DFT results

At the r2SCAN+rVV10 level, Na2CdS2 (Pnma) shows a calculated density of 3.16 g/cm³, a formation energy ΔEcp relative to the most competing phases of 47 meV per atom and a cohesive energy per atom of 3.01 eV per atom.
At the r2SCAN level, Ti5FeSb2 (I4/mcm) shows a calculated density of 6.43 g/cm³, a formation energy ΔEcp relative to the most competing phases of 27 meV per atom, a cohesive energy per atom of 4.59 eV per atom and a total DOS at the Fermi energy of 0.92 per eV per atom.